Computed values

When a neutral Al monovacancy (V<sub>Al</sub>) (site 1 of 3) in WAl<sub>5</sub> (P6<sub>3</sub>22, hexagonal) (W-rich limit, 48-atom supercell) is calculated with r²SCAN (remark: doubtful), the formation energy is 1.63 eV.